Computed values

With optB88-vdW on rev-vdW-DF2 geometries, we obtain for an ordered monolayer of the silanetriol C4H12O3Si (O-H* + R-Si(OH)3 → O-Si(OH)2R* + H2O, R = butyl) on OH-terminated α-Al2O3(0001) with a bridging OH density of 15.3 nm⁻² (5.11 molecules/nm², 1 per cell) (remark: not checked against measurements; the silanes aren't cross-linked) a per-molecule reaction energy ΔE_r (from the uncoated surface and gaseous reactant, ΔE_r < 0 favorable) of -0.48 eV.
With RPBE on r2SCAN+rVV10 geometries, we obtain for one rhenium atom on an unsupported, defect-free monolayer of 1H-WSe2 (remark: not checked against measurements; a trap on the path costs more to leave) a through-sheet diffusion barrier from where the atom lands of 0.05 eV.
Calculations on the gas-phase ion-pair formation e⁻ + Co(MeCp)(CO)2 → Co(MeCp)(CO)⁻ + CO⁺ + e⁻ with B2GP-PLYP-D3(BJ)//ωB97X-D3(BJ) (remark: not checked against measurements; the double hybrid and the other functionals disagree) yield a thermochemical threshold at 0 K of 16.37 eV.
Calculations on polar orthorhombic ZrO2 (space group 29) with a cation-site Ti fraction of 6.25% ((111)-oriented film at 0% epitaxial strain, biaxial, one Zr30Ti2O64 special quasirandom structure, uniform switching in which polar layers become spacers and vice versa) with r2SCAN+rVV10 (remark: not checked against measurements; the band's highest image may be no saddle) yield an energy barrier to polarisation reversal, ΔE_b of 37.6 meV per formula unit.